Computed values

- c-elemental silicon, complex of a native Si interstitial and Sn on a lattice site, charge +1, spin 1/2, about Cs symmetry, nucleus: Si with 5 Si at 2.34 to 2.45 Å, 2.44 Å from the atom with the most spin: HSE06 (remark: this charge is never the stable one; the isotropic part lacks core polarization) ²⁹Si Fermi contact term -46.8 MHz, ²⁹Si anisotropic HFCC A_aniso (A∥ = A_iso + 2A_aniso) -3.05 MHz
- trinickel silicide [Pm3̄m], jump of one host Si atom into a neighboring Si vacancy, migration path of 3.46 Å, initial-to-final site vector (1, 0, 0) in crystal coordinates: RPBE (remark: not checked against measurements; not relaxed in its magnetic state) forward hop barrier 2.53 eV
- α-quartz silicon(IV) oxide [P3₂21], complex of a Mg dopant on a Si site and a C dopant on an O site, charge +1, C1 symmetry, local vibrational mode: the only one, mainly a stretch of O-C: r2SCAN (remark: may lie within the host's longitudinal optical band) fraction of the mode's kinetic energy localized on the defect's C atom 0.43, fraction of the mode's kinetic energy on one O atom 1.35 Å from the defect C atom 0.35, angle between the c axis and the displacement of the defect C atom 27 °
- wz-AlN with a cation-site Lu concentration of 8.33%, no applied stress, one SQS realization with cell contents Al₄₄Lu₄N₄₈, uniformly poled (one domain): HSE06 (remark: the same calculation in r2SCAN+rVV10 missed its lab check) piezoelectric strain coefficient d33 7.5 pm/V, piezoelectric strain coefficient d31 -3.0 pm/V, piezoelectric strain coefficient d15 -2.8 pm/V, piezoelectric strain coefficient d33,f of a laterally clamped film, along c 5.32 pm/V